{"formula": "zinc-blende ZnS(110) with one H2S per top-layer Zn, one third dissociated to SH + H", "case": "surface Zn atom (bonded to 3 S, and to Cl of the adsorbate; 2.0 Å below the adsorbate-free surface's top heavy atom) beside reacted HCl (split into Cl (on Zn) and H (on S)), coverage 0.82 per nm²", "xc": "r²SCAN+rVV10", "remark": "the surface is metastable, as it has a lower form; other products may be lower", "min. Zn-S bond distance [Å]": 2.30, "longest Zn–S bond [Å]": 2.37, "Zn–Cl bond length to the adsorbate [Å]": 2.31}